formula & space group & system & method & remark & substitution energy [eV] \\
\hline
ordered Ga0.5Al0.5N & No. 26 & magnesium-on-aluminum substitution (Mg(Al)), 1/8 substitution & SevenNet-0 (machine-learned potential) & - & 2.23 \\
ZnInAlO4 & No. 74 & cadmium-on-indium substitution (Cd(In)), 1/4 substitution & r²SCAN+rVV10 & doubtful: it includes the strain energy of another functional's geometry & 3.18 \\
ordered Ga0.25Al0.75N & No. 6 & cadmium-on-aluminum substitution (Cd(Al)) (site 1 of 3), 1/12 substitution & r²SCAN+D4 & doubtful: it includes the strain energy of another functional's geometry & 6.17 \\
SrCuP & No. 194 & silicon-on-phosphorus substitution (Si(P)), 1/8 substitution & PET-OMat-S (machine-learned potential) & - & 1.61 \\
ordered Sn0.25Si0.25Ge0.5 & No. 156 & arsenic-on-germanium substitution (As(Ge)) (site 1 of 6), 1/18 substitution & PET-OMat-S (machine-learned potential) & - & 0.26 \\
IrCuAl4 & I422 & Ru substituting for Ir, 1 in 4 & DFT-PBE & doubtful: it includes the strain energy of another functional's geometry & 0.69 \\
C15 Laves phase BaPd2 & Fd-3m & Li substituting for Pd, 1 in 16 & DFT-PBEsol & - & 0.81 \\
ordered In0.5Ga1.5O3 & No. 146 & silicon-on-gallium substitution (Si(Ga)) (site 2 of 3), 1/12 substitution & DFT (LDA) & - & -0.44 \\
TiTaCN & No. 160 & oxygen-on-nitrogen substitution (O(N)), 1/7 substitution & MACE-MPA-0 (machine-learned potential) & - & -1.54 \\
FeNiB2 & No. 38 & copper-on-iron substitution (Cu(Fe)), 1/6 substitution & DFT-PBE & - & 1.32 \\
AlCu & P63/mmc & Mn substituting for Cu, 1 in 18 & MACE-MPA-0 (machine-learned potential) & - & -0.17 \\
SnPtSSe3 & No. 156 & chlorine-on-selenium substitution (Cl(Se)) (site 1 of 3), 1/12 substitution & PET-MAD-S 1.6 (machine-learned potential) & doubtful: it includes the strain energy of another functional's geometry & 0.27 \\
MgZn4SSe4 & R3m & B substituting for Zn (site 2 of 4), 1 in 12 & DFT-PBE & doubtful: it includes the strain energy of another functional's geometry & 3.37 \\
ordered Hf0.25Ti0.75Si2 & No. 21 & zirconium-on-titanium substitution (Zr(Ti)) (site 2 of 2), 1/6 substitution & MACE-MPA-0 (machine-learned potential) & - & 0.11 \\
Zn3InGaO6 & R3m & Mg substituting for In, 1 in 4 & DFT-PBE & doubtful & -0.43 \\
nickel diselenide (NiSe2) & No. 205 & boron-on-selenium substitution (B(Se)), 1/16 substitution & DFT-PBE & doubtful: it includes the strain energy of another functional's geometry & 2.10 \\
antiperovskite Sr3PbO & Pm-3m & Cl substituting for O, 1 in 7 & DFT-PBE & - & 3.04 \\
ordered Mg0.5Zn0.5Al2O4 & No. 1 & indium-on-aluminum substitution (In(Al)) (site 4 of 4), 1/8 substitution & DFT-PBE & - & 3.14 \\
Ge2SiC & No. 160 & aluminum-on-silicon substitution (Al(Si)), 1/7 substitution & DFT (LDA) & - & 0.42 \\
ordered SrHf0.5Zr0.5O3 & No. 87 & chlorine-on-oxygen substitution (Cl(O)) (6-fold site), 1/24 substitution & DFT-r2SCAN & doubtful: it includes the strain energy of another functional's geometry & 5.22 \\
ordered Ge1.5Si1.5N4 & No. 174 & antimony-on-silicon substitution (Sb(Si)), 1/6 substitution & DFT-PBEsol & - & 6.27 \\
willemite-II trisilicon tetranitride & - & germanium-on-nitrogen substitution (Ge(N)), 1/16 substitution & SevenNet-0 (machine-learned potential) & - & 6.77 \\
delta-TiH2 & Fm-3m & W substituting for Ti, 1 in 16 & revTPSS & doubtful: it includes the strain energy of another functional's geometry & 2.59 \\
MoSnSi & No. 153 & bismuth-on-tin substitution (Bi(Sn)), 1/9 substitution & RPBE & doubtful: it includes the strain energy of another functional's geometry & 1.70 \\